[GGA-PBEsol] CrAu8 (I4/mmm), (110) surface, 12.2 Å film: calculated band gap = 0.00 eV